gray As (-3% uniaxial strain along [11-20], other dimensions held) was studied in rVV10, where its lowest Γ-point phonon frequency excluding acoustic modes (imaginary reported as negative) equals 181.8 cm-1.
Na3MoO3F3 (R3) was studied in DFT (PBEsol), where its lowest Γ-point phonon frequency excluding acoustic modes (imaginary reported as negative) equals 123.7 cm-1, its mean electronic dielectric constant ε∞ equals 2.545, its zero-frequency electronic refractive index (directional average) equals 1.595 and its birefringence (ne − no) equals -0.093.
Within r2SCAN meta-GGA, InGaAlN3 (Pmm2, #25) is found to have a lowest Γ-point phonon frequency excluding acoustic modes (imaginary reported as negative) of 85.47 cm-1, an isotropic average of the lattice thermal conductivity tensor at room temperature of 63.84 W/m-K and an average lattice thermal conductivity of the isotopically pure crystal at room temperature of 65.37 W/m-K.
Within SevenNet-0 (machine-learned potential), LaAlGa2O6 (R-3, #148) is found to have a lowest Γ-point phonon frequency excluding acoustic modes (imaginary reported as negative) of 103.9 cm-1.
Within DFT (PBEsol), Al2PSb (Pmc21, #26) (+2.4% uniaxial strain along [001]) is found to have a lowest Γ-point phonon frequency excluding acoustic modes (imaginary reported as negative) of 52.16 cm-1.
Within r2SCAN meta-GGA, Ba2HfO4 (I4/mmm, #139) (on the lattice of Ba2GeO4) is found to have a lowest Γ-point phonon frequency excluding acoustic modes (imaginary reported as negative) of 112.0 cm-1, a mean electronic dielectric constant ε∞ of 4.208, a zero-frequency electronic refractive index (directional average) of 2.051 and a birefringence (ne − no) of 0.037.
Within DFT (PBEsol), MgCd3S3Se (P3m1) (+2.4% biaxial strain in the (0001) plane, other dimensions held) is found to have a lowest Γ-point phonon frequency excluding acoustic modes (imaginary reported as negative) of 33.85 cm-1.
In2TiH6 (C2/m) was studied in r2SCAN+rVV10 (remark: doubtful), where its lowest Γ-point phonon frequency excluding acoustic modes (imaginary reported as negative) equals -132.9 cm-1.
TaNbMo6 (P4/mmm) (-1% biaxial strain in the (100) plane) was studied in DFT (PBEsol), where its lowest Γ-point phonon frequency excluding acoustic modes (imaginary reported as negative) equals 133.1 cm-1.
In4AsPBi2 (I-4, #82) (-0.75% biaxial strain in the (001) plane) was studied in r2SCAN meta-GGA, where its lowest Γ-point phonon frequency excluding acoustic modes (imaginary reported as negative) equals 34.05 cm-1.
Within r2SCAN meta-GGA, Pd2Al (Cmc21, #36) (on the lattice of Au2Al) is found to have a lowest Γ-point phonon frequency excluding acoustic modes (imaginary reported as negative) of 49.83 cm-1.
Within EAM (force field), TiMo4Al3 (I4/mmm, #139) is found to have a lowest Γ-point phonon frequency excluding acoustic modes (imaginary reported as negative) of 76.94 cm-1.
Na2GeBr2Cl2 (Cmmm) (+2% uniaxial strain along [010]) was studied in DFT (PBEsol), where its lowest Γ-point phonon frequency excluding acoustic modes (imaginary reported as negative) equals 40.69 cm-1, its mean electronic dielectric constant ε∞ equals 3.642 and its zero-frequency electronic refractive index (directional average) equals 1.909.
As measured, CdSiP2 (I-42d) has a thermal conductivity of 13.6 W/(m K) (chalcopyrite, single crystal). Within r2SCAN meta-GGA, CdSiP2 (I-42d) is found to have a lowest Γ-point phonon frequency excluding acoustic modes (imaginary reported as negative) of 69.68 cm-1, an isotropic average of the lattice thermal conductivity tensor at room temperature of 13.14 W/m-K, a κL (⊥ c, 300 K) of 13.52 W/m-K, a lattice thermal conductivity parallel to c (300 K) of 12.40 W/m-K and an average lattice thermal conductivity of the isotopically pure crystal at room temperature of 13.54 W/m-K.
Within DFT (PBEsol), Ba2ScAuO6 (Fm-3m, #225) is found to have a lowest Γ-point phonon frequency excluding acoustic modes (imaginary reported as negative) of 102.0 cm-1, a mean electronic dielectric constant ε∞ of 6.460, a zero-frequency electronic refractive index (directional average) of 2.542 and a birefringence (ne − no) of 0.000.
Within PET-OMat-S (machine-learned potential), Mn2FeIn (F-43m, #216) (remark: not the ground state) is found to have a lowest Γ-point phonon frequency excluding acoustic modes (imaginary reported as negative) of 168.8 cm-1.
L12 TiPt3 (at 12 GPa) was studied in PET-OMat-S (machine-learned potential), where its lowest Γ-point phonon frequency excluding acoustic modes (imaginary reported as negative) equals 116.3 cm-1.
MgYScHfO6 (R3, #146) (-3.6% biaxial strain in the (0001) plane, other dimensions held) was studied in r2SCAN meta-GGA, where its lowest Γ-point phonon frequency excluding acoustic modes (imaginary reported as negative) equals 157.5 cm-1, its mean electronic dielectric constant ε∞ equals 4.015, its zero-frequency electronic refractive index (directional average) equals 2.004 and its birefringence (ne − no) equals -0.027.
Sn4MgS5 (R-3m, #166) (on the lattice of Pb4MgS5) was studied in MACE-MPA-0 (machine-learned potential), where its lowest Γ-point phonon frequency excluding acoustic modes (imaginary reported as negative) equals -71.20 cm-1.
TiAu3In2 (P4/mmm) was studied in DFT (PBEsol), where its lowest Γ-point phonon frequency excluding acoustic modes (imaginary reported as negative) equals 34.07 cm-1.
NaCaLaBr6 (P3, #143) was studied in r2SCAN meta-GGA, where its lowest Γ-point phonon frequency excluding acoustic modes (imaginary reported as negative) equals 50.04 cm-1, its mean electronic dielectric constant ε∞ equals 3.817, its zero-frequency electronic refractive index (directional average) equals 1.954 and its birefringence (ne − no) equals 0.040.
Within r2SCAN meta-GGA, In4S2Te3Se (P1, #1) (+2% biaxial strain in the (010) plane, other dimensions held) is found to have a lowest Γ-point phonon frequency excluding acoustic modes (imaginary reported as negative) of 34.79 cm-1.
Within SevenNet-0 (machine-learned potential), AlCu (P6/mmm, #191) (+2.4% uniaxial strain along [1-100]) is found to have a lowest Γ-point phonon frequency excluding acoustic modes (imaginary reported as negative) of -89.23 cm-1.
delta-WN (P-6m2) (+0.75% shear strain between [0001] and [1-100]) was studied in PET-OMat-S (machine-learned potential), where its lowest Γ-point phonon frequency excluding acoustic modes (imaginary reported as negative) equals 323.0 cm-1.